First-principles data

Task: estimate the DFT (r2SCAN) result for PbFCl-type zirconium oxysulfide (gap: HSE06, wavelength: 589, thickness: 500).
Answer: calculated Kane energy at the minimum direct band gap 0.00 eV

Task: estimate the DFT (r2SCAN) result for TaNb4C5 [R-3m].
Answer: area-weighted mean surface energy from the Wulff construction 2.38 J m-2, Wulff area fraction of the main facet family 29 %, flatness of the Wulff polyhedron 1, elongation of the Wulff polyhedron 1.26, Wadell sphericity of the Wulff polyhedron 0.92 and 5 nm particle formation energy -0.429 eV/atom

Task: estimate the HSE06 (on a learned potential's structures, which DFT didn't relax again where its forces were small, with any size correction from that potential's own relaxations, and in HSE06's lattice) result for Zn3V2O8 [Cmce].
Answer: HSE06 3D percolation barrier for interstitial H migration 0.787 eV

Task: estimate the DFT (r2SCAN) result for TaPd₈ [I4/mmm].
Answer: theoretical density 12.66 g/cm³, E_hull (compound itself excluded from the hull) -38 meV atom⁻¹, cohesive energy E_c 4.84 eV/atom and Fermi-level density of states 0.63 per eV per atom

Task: estimate the hybrid DFT (HSE06) result for PbY₃N₂ [P6₃/mmc].
Answer: calculated bandgap 0.00 eV

Task: estimate the vdW-DF3-opt2 result for Na₂ZrN₂ [P3̄m1].
Answer: ΔH_f -0.83 eV/atom

Q: What does DFT (r2SCAN) give for a neutral Zn monovacancy (V_Zn) in anti-bixbyite zinc nitride?
A: The change in total cell magnetization due to one vacancy is 0.00 Bohr magnetons.

Task: estimate the r2SCAN+U result for Zn2FeTi2Sb(PO4)6 [P1].
Answer: theoretical density 3.64 g/cm³ and E_hull (compound itself excluded from the hull) 73 meV atom⁻¹

Q: What does DFT (r2SCAN) give for Lu₅Ga₃ [P6₃/mcm]?
A: The ΔH_f is -0.55 eV/atom.

Task: estimate the r2SCAN+rVV10 result for MgHgZn2Se4 [I-4].
Answer: magnetic moment 0.00 μ_B/atom

Q: What does r2SCAN+rVV10 give for LaGa6 [P4/nbm]?
A: The magnetic moment is 0.00 μ_B/atom.

Task: estimate the r2SCAN+rVV10 result for the ordered GaPTe₀.₁₂₅Se₃.₈₇₅ (11̄1) surface [P1].
Answer: specific surface energy 0.18 J m-2

Task: estimate the r2SCAN+rVV10 result for CrTeCl [Pmmn].
Answer: V/N 24.4 Å3/atom

Task: estimate the band alignment in G0W0 (on r2SCAN's bands) result for the (100) surface of LuAlO3 [Pnma] (remark: about 0.6 eV less on a face of like energy).
Answer: G₀W₀ ionization energy (IE) of the lowest-energy facet 8.68 eV and EA (G0W0) -0.16 eV

Q: What does DFT (r2SCAN) give for the GdAl₂Si₂ (0001) surface [P3̄m1]?
A: The specific surface energy is 0.89 J m-2.

Task: estimate the derived from HSE06, and from the study of doping limits (r2SCAN+rVV10, against HSE06's band edges) result for Ag₂HgSnTe₂Se₂ [P1].
Answer: width of the Fermi-level window between the doping limits 0.33 eV

Q: What does an estimate of Ce³⁺'s light (r2SCAN+U ΔSCF and a learned potential's force constants, scaled to measurement) give for Ca3Si2O7 [Ima2]?
A: The estimated photon energy of 5d → 4f emission from trivalent cerium is 3.09 eV.

Task: estimate the DFT (r2SCAN) result for the Fe₃Sn₇ (100) surface [Im3̄m].
Answer: adsorption energy of intact CO₂ (r²SCAN) -0.10 eV

Q: What does hybrid DFT (HSE06) give for Ag₃NSeO₃ [R3c]?
A: The magnetic moment is 0.00 μ_B/atom.

Q: What does DFT (r2SCAN) give for Sm4RhCu3 [Pmm2]?
A: The V/N is 22.4 Å3/atom.

Task: estimate the a learned potential, on slabs that it relaxed and DFT didn't result for Ca₂Ni₃O₈ [C2/m] (face: (1 0 0)).
Answer: ⟨γ⟩_Wulff (MLIP-relaxed slabs, not DFT-relaxed) 1.29 J m-2, percentage area of the dominant form in the equilibrium habit, from slabs optimised with a machine-learned interatomic potential and not DFT 32 %, flatness of the Wulff construction from slabs optimized with a machine-learned interatomic potential and not with DFT 1.03, elongation of the Wulff polyhedron based on surface slabs relaxed by a machine-learned force field instead of DFT 1.21, sphericity Ψ of the Wulff construction from slabs optimized with a machine-learned interatomic potential and not with DFT 0.93 and relative area of the {100} form in the equilibrium morphology (slabs optimised with a machine-learning force field, not by DFT) 7 %

Q: What does the study of a defect (r2SCAN, against HSE06's band edges) give for Se at an interstitial site (Seᵢ) in tantalum(V) nitride [Cmcm]?
A: The defect formation enthalpy at mid-gap E_F under the growth conditions most favourable to the defect is 3.53 eV and the midgap interstitial formation energy E_form relative to the elemental phase is 2.86 eV.

Q: What does DFT (r2SCAN) give for TiMn6Al5 [Immm]?
A: The ΔH_f is -0.30 eV/atom.

Task: estimate the DFT (r2SCAN) result for bilayer strontium ruthenate [Cmc2₁].
Answer: shear modulus G 63 GPa and Young's modulus (Y) 165 GPa